Crystal & Symmetry & Case & Method & Remark & Electron affinity [eV] & experiment \\
\hline
stannic oxide & - & substitutional P impurity at the O site in a sheet, 4.17% P-doped & PBEsol & doubtful & 6.90 & - \\
SnSiO4 & Pmn21 & (100) surface, 7.4 Å film & PBEsol & - & 5.91 & - \\
InAlSb$_2$(11-20) surface & R3m & d$_{slab}$ = 6.8 Å & LDA & - & 4.65 & - \\
SnSSe & Pm & sheet, 1 layer & LDA & - & 5.60 & - \\
HfTiO4 & Pc & (010) surface, 14.8 Å film & r2SCAN & - & 4.28 & - \\
wurtzite AlAs & P63mc & (10-10) surface, 14.0 Å film & PBE+D3(BJ) & - & 3.83 & AlAs (zincblende, F-43m): electron affinity 3.5 eV (298 K) \\
antimony(III) selenide & Pnma & atomically thin sheet, 2 layers thick & HSE06 & - & 4.10 & Sb2Se3 (Pnma): electron affinity 4.15 eV \\
cadmium(II) chloride(001) surface & Pnnm & d$_{slab}$ = 5.8 Å & rSCAN & - & 4.61 & - \\
(112̄0)-oriented ordered In₀.₂₅Ga₀.₂₅Al₀.₅N surface & P3m1 & 6.5 Å film & PBE & - & 4.17 & - \\
indium(II) telluride(110) surface & C2/m & d$_{slab}$ = 8.3 Å & PBEsol & - & 4.79 & - \\
CaH$_4$CdO$_4$ & P2/m & atomically thin sheet, 3 layers thick & PBE+D3(BJ) & - & 1.82 & - \\
BiSbTe3 & R3m & sheet, 3 layers & PBEsol+D3(BJ) & doubtful & 4.56 & - \\
monoclinic KO3Cl & P21/m & (010) surface, 16.8 Å film & PBE+D3 & - & 2.03 & - \\
GeSc$_2$SeTe$_3$(010) surface & Imm2 & d$_{slab}$ = 11.6 Å & PBEsol & - & 4.34 & - \\
bismuth(III) telluride & R-3m & atomically thin sheet, 2 layers thick & HSE06@PBE & - & 4.24 & Bi2Te3 (R-3m): electron affinity 5.2 eV \\
PbSn$_3$O$_8$(100) surface & Cmmm & d$_{slab}$ = 6.8 Å & PBEsol & - & 6.72 & - \\